1. InGaZnO4 in a low-density amorphous state at 5.53 g/cm³, O atom (bonded to 1 In, 1 Ga and 1 Zn; 2.75 Å from the defect) at an O vacancy (charge +2; the missing O was bonded to 2 In and 1 Zn; nearest metals In at 2.2 Å, In at 2.4 Å, Zn at 2.6 Å, Zn at 3.7 Å and Zn at 3.7 Å): LAK on r²SCAN geometries (remark: such values missed their lab check; a learned potential made the glass) quadrupole coupling C_Q of ¹⁷O 5.11 MHz